the transition state of the gas-phase oxidative addition NiCl2 + CH4 → NiH(CH3)Cl2, triplet path by ωB97X-D3(BJ) => length of the breaking C–H bond 2.89 Å, Mayer bond order (MBO) of the C–H bond being broken 0.00, r_Ni–C (forming bond) 2.20 Å, Mayer's bond order for the nascent nickel-carbon bond 0.50, r_Ni–H (forming bond) 1.40 Å, Mayer's bond order for the nascent nickel-hydrogen bond 0.78
one incorporated water molecule, molecular or as an OH pair, in amorphous Ga-Zn-O with atomic ratio Ga:Zn = 1:2, μ$_e$ at the CBM, H2O(g) reference by DD-PBE0 (remark: a learned potential made the glass; not checked against measurements, and a related check on crystals missed; without dispersion) => standard deviation over sites beside voids of the formation energy, charge 0, as two hydroxyls 0.38 eV, standard deviation of the formation energy over sites neighboring voids, charge state 0, undissociated 0.28 eV
(100) surface of β-ZrF$_4$ with one ZrF$_4$ unit added, reaction Zr(OCH3)4* → Zr(OCH3)4(g) at the added Zr atom (originally bonded to 6 F), 1.54 nm² surface cell by RPBE//r²SCAN+rVV10 (remark: not checked against measurements) => etch product desorption energy 0.58 eV
vapor-phase conversion of BBr$_3$ and SiCl(CH$_3$)$_3$ into BBr$_2$Cl and SiBr(CH$_3$)$_3$ by exchange of ligands by transition-state theory with Eckart tunneling on PBE0-D3(BJ)//ωB97X-D3(BJ) (remark: not checked against measurements) => log10 rate constant (cm3 molecule-1 s-1, 100 °C, high-P limit) -28.4, log10 rate constant (cm3 molecule-1 s-1, 200 °C, high-P limit) -25.6, log10 rate constant (cm3 molecule-1 s-1, 300 °C, high-P limit) -23.8, log10 rate constant (cm3 molecule-1 s-1, 400 °C, high-P limit) -22.4
bixbyite In2O3 (Ia-3), Sn on In's site next to Zn on In's site, charge +1, spin 1/2, on the In site with 6 O at a mean 2.19 Å and the In site with 6 O at a mean 2.19 Å, about C1 symmetry, nucleus: Zn with 4 O at 2.01 to 2.15 Å, part of the defect, 2.63 Å from the atom with the most spin by DD-PBE0 on HSE06 geometries (remark: a lower, rearranged state exists; the isotropic part lacks core polarization) => isotropic hyperfine coupling constant of ⁶⁷Zn -18.7 MHz, b(⁶⁷Zn) (hyperfine convention A∥ = a + 2b) 1.29 MHz
4H-silicon carbide, defect pair of a nitrogen-on-carbon substitution and a carbon monovacancy, h and k C sites, moment 0 μB for q = +1 and 1 μB for q = 0, metastable structure for q = 0 by DFT (r2SCAN) (remark: such values missed their lab check) => lattice relaxation energy in charge state +1, starting from the relaxed structure of charge state 0 0.66 eV, Huang–Rhys S of the final charge state +1 after a vertical transition at the geometry of charge state 0 19, effective mode energy in charge state +1, one-dimensional +1/0 configuration coordinate 32 meV, lattice relaxation energy in charge state 0, starting from the relaxed structure of charge state +1 0.55 eV, Huang–Rhys S of the final charge state 0 after a vertical transition at the geometry of charge state +1 16, effective mode energy in charge state 0, one-dimensional +1/0 configuration coordinate 30 meV
Pd at the coincidence interface of Rh(111) with Al-terminated α-Al2O3(0001), one solute atom per 0.75 nm², matched at 3:1 surface cells, rotated by 30°, Al2O3 strained by -2.2% and -2.2% by DFT (r2SCAN) (remark: not checked against measurements; an idealized interface, with no sites tried inside the Al2O3; the cell's two interfaces act on each other across the thin layer; the host has moments that may be an artifact) => fracture-surface segregation energy of a solute in Rh, from a bulk substitutional site to the Rh fracture surface, negative if bound -0.46 eV
rhombohedral lanthanum aluminate (R$\bar{3}$c, #167), manganese-on-aluminum substitution, total magnetic moment 3 μB for q = +1 and 4 μB for q = 0 by r²SCAN + one-dimensional multiphonon theory with HSE06 coupling (remark: a lower electronic state was found; such values missed their lab check badly, and real capture can be far faster) => hole capture cross section by direct multiphonon emission at 300 K for the defect in charge state 0 2.4e-19 cm²
amorphous In-Ga-Zn oxide (In:Ga:Zn = 2:1:3), O atom (neighbours In at 2.05 Å (which has 6 O), In at 2.07 Å (6 O), In at 2.29 Å (5 O), In at 2.50 Å (4 O); 3.19 Å from the defect) at an O vacancy holding one H (charge -1; as H on metal; the missing O was bonded to 2 In and 2 Zn; nearest metals In at 1.4 Å, In at 2.3 Å, Zn at 2.4 Å, Zn at 3.1 Å and Zn at 3.1 Å) by DFT (r2SCAN) (remark: such values missed their lab check; a learned potential made the glass; it may ionize in a larger cell; metals trap two of the electrons, and in HSE06 such forms are almost never as stable as charge +1) => electric quadrupole coupling constant C_Q of the O-17 nucleus 3.79 MHz, quadrupolar asymmetry parameter η$_Q$ 0.37
nickel monoaluminide (Pm$\bar{3}$m, #221), Cl_Ni–O_Ni pair (with O off-center), CsCl-type structure, 108-site supercell, pair separation 5.27 Å, lattice-site separation 4.96 Å, no shared host neighbors, O coordinated by 4 Al and 1 Ni by DFT (r2SCAN) (remark: not checked against measurements; may include binding to the vacancy beside O; the interaction reaches far, so further shells and periodic images may matter) => E$_{bind}$ (> 0 attractive, < 0 repulsive) 0.125 eV
monoclinic ZrO2 (P21/c), Nb on Zr's site, net spin 0 μB at charge +1 and 1 μB at charge 0 by hybrid DFT (HSE06) (remark: such values missed their lab check) => lattice relaxation energy in charge state +1, starting from the relaxed structure of charge state 0 0.90 eV, Huang–Rhys S of the final charge state +1 after a vertical transition at the geometry of charge state 0 14, effective mode energy in charge state +1, one-dimensional +1/0 configuration coordinate 59 meV, lattice relaxation energy in charge state 0, starting from the relaxed structure of charge state +1 0.90 eV, Huang–Rhys S of the final charge state 0 after a vertical transition at the geometry of charge state +1 14, effective mode energy in charge state 0, one-dimensional +1/0 configuration coordinate 57 meV
HZO (Pc, #7), defect pair of a strontium-on-hafnium substitution and hydrogen at an interstitial site, polar orthorhombic phase, Hf and Zr in alternate (001) planes, charge 0, spin 1/2, about C1 symmetry, nucleus: Hf with 7 O at 2.03 to 2.25 Å, 2.09 Å from the atom with the most spin by r²SCAN on HSE06 geometries (remark: this charge is never the stable one; the isotropic part lacks core polarization) => isotropic hyperfine coupling constant of ¹⁷⁷Hf -22.7 MHz, ¹⁷⁷Hf dipolar HFC A$_{dip}$ (A∥ = A$_{iso}$ + 2A_dip) -0.82 MHz
a-InGaZnO (In:Ga:Zn = 5:1:3), O atom (bonded to 3 In and 1 Zn; 2.94 Å from the defect) at an O vacancy (charge +2; the missing O was bonded to 3 In and 1 Zn; nearest metals Zn at 2.2 Å, In at 2.4 Å, In at 2.5 Å, In at 2.6 Å and In at 3.0 Å) by HSE06 on r²SCAN geometries (remark: such values missed their lab check; a learned potential made the glass; the sign means little, as η is near 1) => electric quadrupole coupling constant C_Q of the O-17 nucleus 1.92 MHz
quartz (silica) (P3$_2$21, #154), defect pair of a sulfur-on-oxygen substitution and a zirconium-on-silicon substitution, total magnetic moment 0 μB for q = 0 and 1 μB for q = -1 by HISS + one-dimensional multiphonon theory with HSE06 coupling (remark: depends on where the coupling is taken; such values missed their lab check badly, and real capture can be far faster) => electron capture cross-section σ$_n$ at 300 K via direct multiphonon emission, defect charge q = 0 before capture 2.8e-14 cm²
amorphous GeSe, reaction Ge-Se + NH3 → Ge-NH2 + H-Se of one molecule with one Ge-Se bond, at one 2.5 Å bond picked for a low transition state, with the attacked Ge bonded to 2 Se, and the leaving Se to 2 Ge at an angle of 93° to the bond by PBE0-D3(BJ) on r²SCAN+rVV10 geometries (remark: not checked against measurements; a learned potential made the glass) => E(pre-reaction complex) − E(empty glass) − E(free molecule) -0.65 eV
tantalum nitride (P$\bar{6}$2m, #189), C bound to the N vacancy, carbon with 5 Ta in its first coordination shell by RPBE on rescaled r²SCAN geometries (remark: not checked against measurements; the lowest interstitial has a host atom off its site, which may take a high barrier to reach; in the undisturbed crystal it would dissolve less, bind to vacancies much more strongly and perhaps move faster) => vacancy trapping energy of interstitial carbon neglecting zero-point energy (positive when trapping is favorable) 4.03 eV, zero-point-corrected vacancy binding energy E$_{bind}$ of interstitial C (ZPE from r2SCAN, positive when binding is favorable) 4.03 eV
tetragonal hafnium oxide, silver-on-hafnium substitution by hybrid DFT (HSE06) => zero-phonon line (ZPL) for electron capture at q = -2 3.98 eV, E$_{rel}$ (e⁻ capture at q = -2) 1.39 eV, average vibrational quantum for electron capture by a centre of charge -2 56 meV, classical ΔE$_b$ for nonradiative electron capture at charge -2 1.20 eV, luminescence band maximum for radiative capture of an electron by the defect with charge -2 2.59 eV, photoluminescence linewidth at 300 K for recombination of a conduction-band electron with the defect in charge state -2 0.74 eV
CH$_3$CCH* dissociation to CH$_2$CCH* and H* on C54-phase TiSi$_2$(131) with mixed Si/Ti termination (indexed with a < b < c) by rev-vdW-DF2 (remark: this method missed its lab check) => E$_a$ from the adsorbed reactant 0.72 eV, E$_{TS}$ − E(gas-phase reactant) -2.07 eV
conversion of gaseous Nb((CH$_3$)$_3$CN)(N(CH$_3$)$_2$)3 and CH$_3$OH into gaseous Nb((CH$_3$)$_3$CNH)(N(CH$_3$)$_2$)3(CH$_3$O) via addition by transition-state theory with Eckart tunneling on ωB97M-V//ωB97X-D3(BJ) (remark: not checked against measurements; may be far slower at low pressure) => log10 of the per-collision reaction probability at 100 °C in the high-pressure limit -8.0, log10 of the per-collision reaction probability at 200 °C in the high-pressure limit -7.5, log10 of the per-collision reaction probability at 300 °C in the high-pressure limit -7.2, log10 of the per-collision reaction probability at 400 °C in the high-pressure limit -6.9
pristine Si$_{0.5}$Ge$_{0.5}$(100) in the p(2×2) asymmetric-dimer configuration, one impact of a neutral 15 eV Ar atom, incident along the normal, aimed at a point 0.1 Å from the highest atom, which is Ge, on a line that passes 0.09 Å from Ge at the top and 1.84 Å from Ge 1.7 Å below the top, slab at 0 K, depths below the host's highest atom, negative above it by r²SCAN molecular dynamics (remark: the slab is thin for this impact; one trajectory, not a mean) => instantaneous depth of the bombarding particle 1.3 fs into the trajectory -3.89 Å, instantaneous depth of the bombarding particle 8.9 fs into the trajectory -3.24 Å, instantaneous depth of the bombarding particle 16.7 fs into the trajectory -2.59 Å, instantaneous depth of the bombarding particle 24.8 fs into the trajectory -1.95 Å, instantaneous depth of the bombarding particle 32.9 fs into the trajectory -1.48 Å, instantaneous depth of the bombarding particle 46.9 fs into the trajectory -1.47 Å
AlH3 adsorbed on Al-terminated Al3Ta(110) precovered with 17.9 Ta per nm², 1.4 nm² cell by rev-vdW-DF2 (remark: an adsorbed state may be short-lived) => net Bader charge of the adsorbate -0.61 e, adsorbate-induced work function change 0.07 eV, harmonic ν$_{max}$ of the adsorbate 1348 cm^-1
gaseous MoMe, name: methylmolybdenum by binary-encounter-Bethe (BEB) theory on G0W0 levels//ωB97X-D3(BJ) (remark: not checked against measurements) => total EI cross section (8 eV) 0.104 Å², total EI cross section (10 eV) 1.13 Å², total EI cross section (12 eV) 2.34 Å², total EI cross section (15 eV) 4.11 Å², total EI cross section (20 eV) 6.51 Å², total EI cross section (30 eV) 9.22 Å²
pyridine adsorbed on bare Cu(110), coverage 0.93 per nm², intact by vdW-DF2 (remark: the same calculation in r2SCAN+rVV10 missed its lab check) => adsorbate binding energy E$_b$ (more negative = stronger binding) -0.88 eV
Ge in place of Al at the Σ = 5 (310) symmetric tilt grain boundary (tilt axis [001]) in θ-CuAl$_2$, areal solute density 1/0.91 nm⁻² by DFT (r2SCAN) (remark: not checked against measurements) => change in ideal work of separation per segregant atom, Rice-Wang thermodynamic model, segregant at its most favourable site on either fracture surface (negative if embrittling) -0.59 eV, work of separation with solute minus that without, per area (solute at the most stable site of either fracture surface) -0.10 J m-2, free surface segregation energy E$_{seg}$ (bulk CuAl$_2$ substitutional reference, solute in its lowest-energy site on either fracture surface, exothermic negative) -0.76 eV
H-occupied O vacancy in amorphous In-Y oxide with In:Y = 5:1, H bound to a pair of In atoms at distances of 1.83 and 1.88 Å, q = +1, no O closer to H than the one at 2.46 Å by DFT (r2SCAN) (remark: a learned potential made the glass; this method's wavenumbers just missed their lab check) => maximum harmonic vibrational wavenumber of H 1560 cm^-1, Bader charge of H -0.42 e
aqueous oxidation of the Ge-H bond of GeH2(GeH3)-H (a cluster model of germanium) by H2O2 with F⁻, concerted oxidation pathway, 3 extra explicit waters, 1 mol L⁻¹ pre-associated etchant by ωB97M-V/C-PCM//B3LYP-D4 (remark: this method missed its lab check) => free energy of the pre-reaction complex with respect to the isolated reactants at 25 °C 38.0 kJ/mol, G$_{rel}$ of the product complex (25 °C, reference: infinitely separated reactants) -321.8 kJ/mol
a single Zn adatom at a B step (with a triangular microfacet) of Rh(111) by transition-state theory on r²SCAN+rVV10 with PBEsol's prefactor (remark: this method missed its lab check on barriers; the slab's magnetism may be an artefact; the prefactor is assumed, and may be tenfold off) => exchange rate per path for step descent at 25 °C 850 s⁻¹, exchange rate per path for step descent at 100 °C 64000 s⁻¹, exchange rate per path for step descent at 250 °C 9e+06 s⁻¹, exchange rate per path for step descent at 400 °C 1.4e+08 s⁻¹
bare Ni(111), ordered monolayer of the sulfonic acid C6H6O3S (R-SO3H → RSO3* + ½ H2, R = phenyl), 3.85 molecules per nm², 2 per cell by optB88-vdW on rev-vdW-DF2 geometries (remark: not checked against measurements) => ΔE$_{rxn}$ per molecule (vs uncoated surface + gas, negative if favourable) -1.62 eV
α-gallium nitride, tantalum at an interstitial site, total magnetic moment 0 μB for q = +5 and 1 μB for q = +4 by DD-r²SCAN (remark: the same atoms are lower as another defect; an unsure charge correction) => trap level E$_t$ − E$_v$ (+5/+4) 0.83 eV, trap depth E$_c$ − E$_t$ (+5/+4) 2.86 eV
zircon-type ZrSiO$_4$, defect pair of an yttrium-on-zirconium substitution and an oxygen monovacancy, charge 0, spin 1/2, about Cs symmetry, nucleus: O with 1 Si at 1.63 Å and 2 Zr at 2.13 to 2.32 Å, 3.31 Å from the atom with the most spin, mean of 2 alike by PBEsol on HSE06 geometries (remark: this charge is never the stable one) => isotropic hyperfine parameter a for ¹⁷O -2.78 MHz, ¹⁷O anisotropic HFCC A$_{aniso}$ (A∥ = A$_{iso}$ + 2A_aniso) -1.66 MHz, spin-up minus spin-down electron count in the atom's Voronoi cell 0.020 electrons
the reaction Si2H6* → SiH3SiH2* + H* on Si-terminated TaSi2(10-12) precovered with 7.9 CH3O per nm², 1.53 nm² cell by RPBE//rev-vdW-DF2 (remark: the surface itself rearranges; the layer rearranges into a lower form than its reference; an adsorbed state may be short-lived; it may split as it lands; the layer has a lower arrangement that the search missed; counts from the reactant's rearranged layer; the top may be too high, as its layer is in a higher form than the reactant's; the search may have missed a lower arrangement of the layer; may include a further rebuilding of the surface; the barrier may be far too high, as the top wasn't joined to the reactant; no saddle, as the path falls straight to the products; the reactant is unbound in this method, so this means little) => proposed-path barrier height above the adsorbed initial state 1.14 eV
single Ni atom adsorbed on a free-standing 2H-WS$_2$ monolayer at +4% biaxial strain by hybrid DFT (HSE06) => thermodynamically stable charge state with the Fermi level at mid-gap 0.00 e, q$_{max}$ (stable charge states) 1 e, minimum stable defect charge q$_{min}$ 0.00 e